Crystal & Space group & System & Theory & Result \\
\hline
Pt2GeSi & Pmn2_1 & - & PET-OMAD-S (machine-learned potential) & average volume per atom 15.5 Å^3/atom \\
Li6O2ClBr & P4/mmm & neutral Br vacancy (VBr), 40 atoms per supercell & HSE06@PBE & calculated largest energy gap near the Fermi level 3.070 eV; calculated E_LUMO − E_HOMO 1.016 eV; net magnetic moment of the simulation cell (spin only) 1 Bohr magnetons; highest spin moment of any atom 0.010 Bohr magnetons \\